[MACE-MPA-0 (machine-learned potential)] cubic TiRhCuAl in F-43m, No. 216: bulk modulus B = 166 GPa
[PBEsol] orthorhombic AgInSn in Pmc2_1, No. 26: bulk modulus B = 66 GPa
[PBEsol] hexagonal IrAgZn4Si2 in P-6m2, No. 187: bulk modulus B = 128 GPa
[PET-OMat-S+D3(BJ) (machine-learned potential)] orthorhombic Li3Zr3Pd2PtGa3 in Imm2, No. 44: bulk modulus B = 130 GPa
[PBEsol] FeAuNi in I4mm: bulk modulus B = 189 GPa
[PBEsol] rhombohedral Bi6WO12 in R-3, No. 148: bulk modulus B = 90 GPa
[PBEsol] hexagonal TiNiAl in P6_3/mmc, No. 194: bulk modulus B = 147 GPa
[PET-OMat-S (machine-learned potential)] tetragonal NiAg3 in P4/mmm, No. 123: bulk modulus B = 105 GPa
[PBEsol] monoclinic Ca5SeS3Te in Cm, No. 8: bulk modulus B = 53 GPa
[PET-OMAD-S (machine-learned potential)] Cd3Sn3Bi2AsSb3 in Cm: bulk modulus B = 38 GPa
[r2SCAN] tetragonal MgAl8 in I4/mmm, No. 139: bulk modulus B = 82 GPa
[MACE-MPA-0 (machine-learned potential)] tetragonal K2CdO2 in I4/mmm, No. 139: bulk modulus B = 28 GPa
[PET-MAD-S 1.6+D3(BJ) (machine-learned potential)] trigonal Sc2Se3 in P-3m1, No. 164: bulk modulus B = 37 GPa
[PBEsol] monoclinic TiV in P2_1/m, No. 11: bulk modulus B = 144 GPa
[BEEF-vdW] cubic Ni2In in Fd-3m, No. 227: bulk modulus B = 123 GPa
[PBEsol] tetragonal Mg2Mn2SeTe3 in P-4m2, No. 115 (remark: not the ground state): bulk modulus B = 43 GPa